| crystal | space group | case | method | remark | result |
|---|---|---|---|---|---|
| gas-phase ion-pair formation e⁻ + WF6(SMe2) → WF5(SMe2)⁺ + F⁻ + e⁻ | - | - | ωB97M-V//ωB97X-D3(BJ) | not checked against measurements | thermochemical threshold Eth(0 K) 8.50 eV |
| V (single atom) / free-standing pristine 1L 1H-MoTe2 | - | - | r2SCAN+rVV10 | not checked against measurements; assumes that the spin changes freely | ΔE‡ for passage through the sheet from the most stable site 3.19 eV |
| single Cu adatom at a densely packed step edge of Ir(100) | - | - | transition-state theory on r2SCAN+rVV10 | this method missed its lab check on barriers | hop-over (roll-over) step-descent rate per path at 25 °C 0.00020 s⁻¹; hop-over (roll-over) step-descent rate per path at 100 °C 0.37 s⁻¹; hop-over (roll-over) step-descent rate per path at 250 °C 2000 s⁻¹; hop-over (roll-over) step-descent rate per path at 400 °C 230000 s⁻¹ |
| RhSi | P213 | free-standing 0.81 nm thick (111) film, 12 atomic layers, unlike faces with the top one Rh-terminated and cut 0.81 Å above the next Si layer | PBEsol on rescaled r2SCAN geometries | not checked against measurements | energy ΔE above the bulk crystalline phase (T = 0 K) 0.433 eV atom⁻¹; (E − E_bulk)/A at 0 K (A the nominal surface area) 2.20 J/m^2 |
| gaseous MoF2Cl3 | - | name: trichlorodifluoromolybdenum | ωB97X-D3(BJ) | - | maximum Cl–Mo–F valence angle 113 deg; fluorine–molybdenum–fluorine angle 133 deg |
| sublimation Li8(OtBu)8(s) → Li8(OtBu)8(g) | - | crystalline molecular solid, I-4 symmetry, primitive-cell Z = 1 | rev-vdW-DF2 | this method missed its lab check on differences between like compounds; the crystal's structure is less sure, from a coarse mesh | ZPE correction to the sublimation energy -3.2 kJ/mol |
| hydroxylated α-Al2O3(0001) (15.3 bridging OH/nm²) | - | Al atom (bonded to 3 O and Al of the surface) of the adsorbed product of the step O-H* + (O)2AlCl* → (O)3Al* + HCl (earlier: AlCl3 monomer binds at O-H and loses Cl as HCl, then the grafted group loses Cl as HCl to another O-H), adsorbate coverage of 0.73 per nm² | HSE06 ΔSCF on r2SCAN+rVV10 geometries | its lab check passed, but had no case like this; the product may have lower forms | XPS chemical shift of Al 2p3/2 from the substrate component -0.05 eV |
| pair of neutral Pd and Hf atoms in vacuum | - | ΔE = E_pair − ΣE_atom, lowest electronic state identified | scalar-relativistic MP2 | not checked against measurements; lacks spin-orbit coupling, which matters here; less sure, as one determinant describes the pair poorly | interaction energy at a separation of 1.2 Å 81.17 eV |
| intermetallic Lu5Ir3 | P63/mcm | r2SCAN lattice parameters and atomic positions | LAK | - | resistivity–mean free path product for transport along a, constant-λ approximation 29.5 ×10⁻¹⁶ Ω m²; (ρ₀λ)_c, constant mean free path 28.6 ×10⁻¹⁶ Ω m²; resistivity × mean free path (constant MFP, based on direction-averaged conductivity) 29.2 ×10⁻¹⁶ Ω m² |
| antiparallel MoSe2-on-WSe2 heterobilayer with AbA CbC stacking | - | stacking listed bottom to top, anions in uppercase, strained to a common in-plane lattice constant, symmetric dual-gate doping, electronic temperature 300 K, fixed atomic positions | rev-vdW-DF2 | not checked against measurements | electronic free energy relative to AbA BaB stacking with 3×10¹³ holes per cm² 25.59 meV per unit cell; electronic free energy relative to AbA BaB stacking with 1×10¹³ holes per cm² 25.23 meV per unit cell; electronic free energy relative to AbA BaB stacking with 0.3×10¹³ holes per cm² 25.06 meV per unit cell; electronic free energy relative to AbA BaB stacking with no carriers 24.98 meV per unit cell; electronic free energy relative to AbA BaB stacking with 0.3×10¹³ electrons per cm² 25.09 meV per unit cell; electronic free energy relative to AbA BaB stacking with 1×10¹³ electrons per cm² 25.34 meV per unit cell |
| gas-phase reaction [V(SH)4]2 → 2 V(SH)4 | - | - | ωB97M-V//PBE0-D3(BJ) | not checked against measurements; a ground state's spin is unsure | heat of dissociation at 298 K 77.8 kJ/mol; reaction Gibbs energy, ΔrG, at T = 298 K and p = 1 bar 14 kJ/mol; reaction Gibbs energy, ΔrG, at T = 500 K and p = 1 bar -29 kJ/mol; reaction Gibbs energy, ΔrG, at T = 700 K and p = 1 bar -72 kJ/mol |
| adsorption of OH on Ta-terminated θ-TaN(0001) (bare) | - | molecular adsorption, coverage 1.12 nm⁻² | r2SCAN+rVV10 | this method missed its lab check; the surface is metastable, as it has a lower form; at best metastable, as a reacted form is lower in r2SCAN+rVV10 | E_slab+ads − E_slab − E_ads,free -5.70 eV |
| 4H-SiC | - | point defect W_i, μ_tot(q = +1) = 1 μB, μ_tot(q = 0) = 0 μB | HISS + one-dimensional multiphonon theory with HSE06 coupling | other routes probably dominate; such values missed their lab check badly, and real capture can be far faster | electron capture cross section by direct multiphonon emission at 300 K for the defect in charge state +1 7e-19 cm² |
| rutile-type IrO2 | - | - | RPBE | not checked against measurements | spin-summed Fermi surface area 24.8 Å⁻²; average Fermi velocity 3.45 ×10⁵ m/s; g(EF), electronic density of states per atom at the Fermi level 0.516 states/(eV atom) |
| zinc-blende SiGe | - | (O_i + F_i) complex, atomically ordered alloy, global-minimum geometry for each charge state q | hybrid DFT (HSE06) | not checked against measurements | charge-state transition level (+/-) referenced to the VBM 0.44 eV; pressure dependence of the (+1/-1) level above EV, d(ET − EV)/dP -25 meV/GPa; pressure coefficient of EC − ε(+1/-1) 7 meV/GPa |
| an isolated pair of neutral Rb and Hg atoms | - | lowest electronic state found, head-on collision, by centre-of-mass energy | scalar-relativistic Hartree-Fock | not checked against measurements | r_min at 1000 eV 0.720 angstrom; r_min at 3000 eV 0.523 angstrom |